DFT results

When C1 Ge2 O6 (space group C222, No. 21) (on the lattice of Si2CO6) is calculated with PBE, the mean distance to the nearest neighbour is 1.518 Å. We ran rev-vdW-DF2 on C3 Ge1 Si3 Sn1 (space group P3m1, No. 156) (+2% biaxial strain in the (0001) plane, other dimensions held) and found that its mean distance to the nearest neighbour is 2.014 Å, its shortest distance from Sn to its first shell of neighbours is 2.066 Å and its longest distance from Sn to its first shell of neighbours is 2.283 Å. We ran r²SCAN on Rb2PbSeSO6 (space group R-3m) (on the lattice of Rb2CdSeSO6) and found that its mean distance to the nearest neighbour is 1.913 Å and its mean distance from the Pb site to its 6 nearest neighbours is 2.502 Å. When Al1 As3 Ga2 (space group P3m1, No. 156) (on the lattice of Ga2AlP3) is calculated with r²SCAN, the mean distance to the nearest neighbour is 2.363 Å and the mean distance from the As site to its 4 nearest neighbours is 2.365 Å. We ran PBE on Co1 Ir1 Ru1 (space group Imm2, No. 44) (-2.4% uniaxial strain along [001], other dimensions held) and found that its mean distance to the nearest neighbour is 2.556 Å, its shortest distance from Co to its first shell of neighbours is 2.570 Å and its longest distance from Co to its first shell of neighbours is 2.676 Å. We ran PBEsol on Al4 Ni3 (space group C2/m, No. 12) (+2.4% biaxial strain in the (100) plane, other dimensions held) and found that its mean distance to the nearest neighbour is 2.422 Å, its shortest distance from Ni to its first shell of neighbours is 2.407 Å and its longest distance from Ni to its first shell of neighbours is 2.530 Å. When Al1 In1 O3 (space group R3c, No. 161) (+1% biaxial strain in the (11-20) plane, other dimensions held) is calculated with PBEsol, the mean distance to the nearest neighbour is 1.944 Å, the shortest distance from O to its first shell of neighbours is 1.897 Å and the longest distance from O to its first shell of neighbours is 2.291 Å. We ran PBEsol on Ag2PdO2 (space group Immm) (+1.5% shear strain between [010] and [001]) and found that its mean distance to the nearest neighbour is 2.126 Å, its shortest distance from Ag to its first shell of neighbours is 2.248 Å and its longest distance from Ag to its first shell of neighbours is 2.252 Å.